First-principles data

monoclinic Ba<sub>2</sub>Ru<sub>2</sub>Ge<sub>2</sub>C [C2/m] was studied in DFT (r2SCAN), where its unscreened Drude plasma frequency ħω_p equals 3.19 eV, its lowest principal unscreened plasma frequency equals 2.04 eV, its lowest plasmon energy equals 11.51 eV, its percentage of solar radiation absorbed by an opaque slab equals 57 %, its daylight transmittance of a 10 nm film equals 38 % and its spectral extent of optical hyperbolicity equals 0.00 eV.
monoclinic Cs<sub>3</sub>SiTe<sub>3</sub> [C2/m] was studied in r2SCAN+rVV10, where its Cs 5p electron count per atom (filled states) equals 6.0, its occupied Cs 5p band center relative to the valence band maximum equals -8.49 eV, its Si 3p electron count per atom (filled states) equals 2.5, its Te 5s electron count per atom (filled states) equals 1.8, its occupied Te 5s band center relative to the valence band maximum equals -9.94 eV and its Te 5p electron count per atom (filled states) equals 4.9.
La2Ir3ZnGe4 [P-4m2] was studied in DFT (r2SCAN), where its mean Bader atomic volume of lanthanum equals 20.8 Å³, its mean Bader atomic volume of iridium equals 23.1 Å³, its mean Bader atomic volume of zinc equals 14.5 Å³ and its mean Bader atomic volume of germanium equals 16.2 Å³.
Within hybrid DFT (HSE06), triclinic AgSb [P-1] is found to have a calculated band gap of 0.00 eV.